With HSEsol+SOC, we obtain for the (100) AlGaSb2 surface in Pmn21 (4.3 Å film) a calculated electronic band gap of 1.92 eV.